Calculated properties

compound; symmetry; case; theory; result
ZrNbNO3; P2_1; (100) face, 14.9 Å thick film; HSE06; "average nearest-neighbor distance ⟨dNN⟩ 1.986 Å; distance between the top and bottom atomic planes of the slab 14.24 Å; minimum distance between any two atoms 1.837 Å"
Ba3Al4; Immm; (010) face, 12.7 Å thick film; HISS; work function Φ 2.61 eV
Sn2GeSi11; P1; arsenic substitutional on tin (As_Sn) (next to 2 Si and 2 Sn), 1 of 4 replaced; r2SCAN; substitutional energy -0.29 eV
MgSc4PdCu2; R-3m; (11-20) surface, 7.0 Å film; PBEsol; work function Φ 3.67 eV
HfPtNiIn; -; film, in (110) orientation,, approximately 9 Å thick, with Sn on the outermost In sites; PBEsol; theoretical bandgap 0.00 eV
Zr6S3Se8Cl; -; nanosheet, dopant pair: middle; HSE06; largest local magnetic moment (spin contribution) 0.022 μB
Sr2Cu4ZnSi3; P-4m2; neutral strontium self-interstitial (Sr_i), 30-atom cell, chemical potentials of the pure elements; SevenNet-l3i5 (machine-learned potential); energy of formation 3.49 eV
YZrSb; I4/mmm; lead substitutional on antimony (Pb_Sb), 1 of 10 replaced; PBEsol; N(E) within ~0.4 eV of EF 0.918 states/eV per atom
RuPtNi2; I-4m2; (100) surface, 7.3 Å film; LDA; N(E) within ~0.2 eV of EF 1.688 states/eV per atom
CoCuO3; R-3; neutral vacancy on the cobalt sublattice (V_Co), 40 atoms/cell; PBEsol; "N(E) within ~0.4 eV of EF 0.813 states/eV per atom; degree of spin polarisation around EF -4.21 %; total magnetization of the cell 2.866 μB; largest local magnetic moment (spin contribution) 0.478 μB"
HfSTe; Pm; nanosheet, 2 monolayers; r2SCAN+D3(BJ); cleavage energy Ecl 0.31 J/m^2
Zr8ZnN4; P-1; neutral Zn interstitial, 26-atom cell; MS-B86bl; N(E) within ~0.4 eV of EF 0.476 states/eV per atom